Simulation summary

Within r2SCAN+rVV10, the reaction Ru(tmm)(CO)3 → C7H5O3Ru* + H* (by C-H scission; Ru(tmm)(CO)3 = tricarbonyl(trimethylenemethane)ruthenium) at a full inhibitor layer of thiophene (bound by thiophene → C4H4S*; 2.5 per nm²), less one molecule per cell, on bare Ru(0001) surface (1.57 nm² supercell) is found to have a partial charge of the reacting Ru atom at the transition state from Bader analysis of 0.13 e, a partial charge of the reacting C atom at the transition state from Bader analysis of -0.32 e and a partial charge of the reacting H atom at the transition state from Bader analysis of -0.04 e.
Within DFT-PBEsol, manganese-doped HfO2 in the polar Pca2_1 phase, Mn on 3.12% of cation sites with compensating V_O on 1.56% of O sites (fully relaxed, single Hf31MnO63 SQS) (remark: not checked against measurements) is found to have an a of 5.224 Å, a b-axis lattice parameter of 5.014 Å and a unit-cell parameter c of 5.054 Å.
Within PBEsol ΔSCF on r2SCAN+rVV10 geometries, a surface Si atom (bonded to H, 3 Co and 3 Si; level with the adsorbate-free surface's top heavy atom) beside reacted SiH3(NMe2) (split into C2H8NSi (on Co and Si) and H (on Co and Si)) on bare CoSi2(111), ending in a Si-Co-Si trilayer (coverage 0.91 per nm²) (remark: its lab check passed, but had no case like this; other products may be lower) is found to have a binding energy of the Si 2p3/2 photoemission line (zero at the Fermi level, calibrated using one measured line) of 99.31 eV and an EB(Si 2p3/2) − EB(substrate Si 2p3/2) of -0.27 eV.
the gas-phase dissociative electron attachment e⁻ + MeSO3H → SO2(OH)⁻ + CH3 (parent molecule: methanesulfonic acid) was studied in B2GP-PLYP-D3(BJ)//ωB97X-D3(BJ) (remark: not checked against measurements), where its reaction threshold energy from thermochemistry at 0 K equals -0.02 eV.
Within DFT-r2SCAN, a free-standing (001) slab, 2.34 nm thick, of TiSi2 (space group No. 70) (thickness of 11 atomic layers, lattice parameters ordered a < b < c) (remark: this method missed its lab check on elements' work functions) is found to have an electron work function of 3.59 eV.
W substituting for Si at the (211) twin boundary in C11b WSi2 (one antisite atom per 0.85 nm²) was studied in DFT-r2SCAN (remark: not checked against measurements), where its ΔE_seg for the lowest-energy segregation site, bulk WSi2 substitutional reference (negative = attractive) equals -3.40 eV.
bond scission in CHNH* yielding CNH* + H* on hexagonal MoSi2(10-11) terminated by Si atoms was studied in harmonic transition-state theory on RPBE//rev-vdW-DF2, where its log10 of the forward rate coefficient in s⁻¹ at 200 °C equals 0.6, its log10 of the forward rate coefficient in s⁻¹ at 300 °C equals 2.9, its log10 of the forward rate coefficient in s⁻¹ at 400 °C equals 4.5 and its log10 of the backward rate constant in site⁻¹ s⁻¹ at 300 °C and unit coverages equals 6.5.
The band of the rock of CH3 bonded to C (mixed with the rock of CH3 bonded to N; C-C stretch of CH3 bonded to C; the highest in wavenumber of 3 such; 4 modes per cell) at the reacting site after the step O-H* + Hf(NEtMe)4 → O-Hf(NEtMe)3* + HNEtMe on Si(100)-(2×1), with one OH and one H on each dimer, and every OH on the same side of the row (1.2 nm² cell) was studied in r2SCAN+rVV10 (remark: the product may have lower forms), where its harmonic wave number of the lowest-energy mode in the band equals 1075 cm⁻¹, its highest harmonic normal-mode frequency within the band equals 1106 cm⁻¹, its harmonic infrared absorption frequency for surface-normal polarisation equals 1094 cm⁻¹ and its infrared absorption wavenumber (harmonic approx., in-plane field) equals 1087 cm⁻¹.
the gas-phase reaction TaHF4 → TaF4 + H was studied in a collision-limit estimate on ωB97M-V//PBE0-D3(BJ) (remark: not checked against measurements), where its upper-limit estimate of log10(k∞ / s⁻¹) at T = 200 °C equals -14.9, its upper-limit estimate of log10(k∞ / s⁻¹) at T = 300 °C equals -9.3 and its upper-limit estimate of log10(k∞ / s⁻¹) at T = 400 °C equals -5.5.
One He atom in hydrogenated amorphous silicon nitride (SiN:H) with 20% H (modelled as Si44N62H26) (at one cell's bottleneck, in a ring of 9 Si and 9 N atoms, centred 1.5 Å from the nearest atom of the undisturbed glass, closest contact He to H 1.73 Å, at the transition state) was studied in r2SCAN+rVV10 (remark: the glass is a bond-switching model), where its rigid-host harmonic ω_max of the guest equals 590 cm⁻¹ and its 2nd highest harmonic frequency of the guest (host atoms fixed) equals 300 cm⁻¹.
Within r2SCAN + a Boltzmann size-effect model, Heusler Pd2ScAl (space group Fm-3m) ((110) top surface, current in that plane and perpendicular to [1-10], single crystal with fully diffuse surfaces) (remark: not checked against measurements; its bulk resistivity comes from a calculation that missed its lab check; the lattice has imaginary phonons at 295 K in one or more functionals) is found to have a square-wire resistivity at 295 K and 5 nm linewidth of 31.8 uOhm cm, a square-wire resistivity at 295 K and 10 nm linewidth of 26.5 uOhm cm and a square-wire resistivity at 295 K and 20 nm linewidth of 23.7 uOhm cm.
Within r2SCAN ΔSCF on r2SCAN+rVV10 geometries, an Al atom (in C4H10Al; bonded to 2 C, and to O of the surface) of reacted AlEt3 (split into C4H10Al (on O) and C2H5 (on Si)) on dehydrated amorphous SiO2 with strained, exposed Si sites and 1.4 free OH/nm² (adsorption density 0.69 nm⁻²) (remark: not checked against measurements; one small patch, and a learned potential made the glass; the surface is metastable, as it has a lower form; other products may be lower) is found to have an aluminum 2p3/2 binding energy minus that of aluminum bonded to 3 carbon atoms in gaseous AlEt3 of 0.48 eV, an initial-state part of the Al 2p3/2 shift (relative to Al bonded to 3 C in gaseous AlEt3) of 1.01 eV and a final-state (screening) part of the Al 2p3/2 shift (relative to Al bonded to 3 C in gaseous AlEt3) of -0.53 eV.
SiMe3(NMe2) adsorbed on bare rutile TiO2(110) (molecularly adsorbed at 0.87 per nm²) was studied in r2SCAN+rVV10, where its Bader net charge on the adsorbed molecule or its fragments equals 0.13 e and its E_vac(after adsorption) − E_vac(before adsorption) equals -0.97 eV.
monoclinic (P21/c) Hf0.5Zr0.5O2 with Sm on 18.8% of the cation sites and compensating vacancies on 4.69% of the O sites (stress-free, one quasi-random Hf13Zr13Sm6O61 cell) was studied in DFT-HSE06 (remark: not checked against measurements), where its direction-averaged optical permittivity equals 4.24.
the O2 interstitial in amorphous In-Zn oxide with a cation ratio of In:Zn = 1:3 was studied in DFT-HSE06 (remark: a learned potential made the glass; not checked against measurements, and a related check on crystals missed), where its σ[ε(0/-2)] across void-adjacent sites equals 0.18 eV, its σ[ε(0/-1)] across void-adjacent sites equals 0.35 eV and its σ[ε(-1/-2)] across void-adjacent sites equals 0.14 eV.
The reaction In* + 3 F* + HBr(g) → In vacancy + InF2Br(g) + HF(g) at a top In atom (originally bonded to 3 O and 3 F) on fluorinated bixbyite In2O3(111), with 3.4 F per nm² (1.78 nm² cell) was studied in HSE06-D3(BJ)//r2SCAN+rVV10 (remark: r2SCAN+rVV10 missed its lab check on which materials etch), where its energy change of the overall reaction per etched atom equals 5.19 eV.
Within r2SCAN+rVV10, the band of the O-H stretch of OH bonded to Si (4 modes per cell) on Si0.5Ge0.5(100), with OH on each dimer's Si and H on its Ge, on alternate sides of the row (cell area 1.2 nm²) (remark: one random arrangement of the alloy) is found to have an ω_harm (intensity-weighted mean) of 3801 cm⁻¹, a ν_anh (Morse estimate) of 3612 cm⁻¹ and an ω_harm (D in place of H) of 2767 cm⁻¹.
Within rev-vdW-DF2//r2SCAN+rVV10, C6H6 adsorbed on bare W(110) surface (1.13 nm² supercell) (remark: this method missed its lab check on desorption) is found to have an adsorption energy for molecular (undissociated) adsorption, negative if favourable of -2.50 eV.
the reaction Sb(SH)3(g) + e⁻ → Sb(SH)2⁺(g) + SH(g) + 2e⁻ was studied in r2SCAN-D4//ωB97X-D3(BJ) (remark: not checked against measurements), where its reaction threshold energy from thermochemistry at 0 K equals 9.76 eV.
Within LAK on r2SCAN geometries, an In atom (neighbours O at 2.07, 2.10, 2.15, 2.19 and 2.40 Å; nearest metal Zn at 3.31 Å; 3.0 Å from the defect) at interstitial H (charge +1; as a hydroxyl; nearest metals Zn at 2.3 Å, Zn at 2.3 Å, In at 2.6 Å, Ga at 2.8 Å and In at 3.0 Å) in a-InGaZnO (In:Ga:Zn = 2:1:1) (remark: such values missed their lab check, which had only other elements; a learned potential made the glass) is found to have a nuclear quadrupole interaction constant C_Q(¹¹⁵In) of 360 MHz and an electric field gradient asymmetry parameter of 0.85.
the gas-phase proton-transfer reaction SiH(CH3)3 + N2H4 → Si(CH3)3(NHNH2) + H2 was studied in transition-state theory with Eckart tunneling on r2SCAN-D4//ωB97X-D3(BJ) (remark: the same calculation in ωB97M-V missed its lab check on rates), where its log10(k∞/cm³ molecule⁻¹ s⁻¹) at 100 °C equals -35.2, its log10(k∞/cm³ molecule⁻¹ s⁻¹) at 200 °C equals -30.8, its log10(k∞/cm³ molecule⁻¹ s⁻¹) at 300 °C equals -27.8 and its log10(k∞/cm³ molecule⁻¹ s⁻¹) at 400 °C equals -25.8.
A missing N atom adjacent to C at the N position (v_N–C_N) in wurtzite AlN (charge -1, spin 1/2, about Cs symmetry, nucleus: Al with 3 N at 1.89 to 1.91 Å, 3.07 Å from the atom with the most spin) was studied in PBEsol on HSE06 geometries (remark: the isotropic part lacks core polarization), where its a_iso(²⁷Al) equals 185 MHz and its axial part b of the aluminum-27 hyperfine interaction (A∥ = A_iso + 2b) equals 12.9 MHz.
CH2CHCH(a) → CHCHCH(a) + H(a) on the Mo(110) facet was studied in optB88-vdW//rev-vdW-DF2 (remark: the same calculation in rev-vdW-DF2 missed its lab check), where its activation energy from the adsorbed reactant equals 0.41 eV.
CO/RuSi(110), CsCl-type, Ru/Si-terminated surface (surface cell area 0.97 nm²) was studied in rev-vdW-DF2 (remark: not checked against measurements), where its integral adsorption energy per adsorbate at 1.0 nm⁻² (negative if bound) equals -1.77 eV, its integral adsorption energy per adsorbate at 4.1 nm⁻² (negative if bound) equals -1.71 eV, its integral adsorption energy per adsorbate at 6.2 nm⁻² (negative if bound) equals -1.65 eV, its integral adsorption energy per adsorbate at 8.2 nm⁻² (negative if bound) equals -1.57 eV, its integral adsorption energy per adsorbate at 9.3 nm⁻² (negative if bound) equals -1.41 eV and its integral adsorption energy per adsorbate at 10.3 nm⁻² (negative if bound) equals -1.27 eV.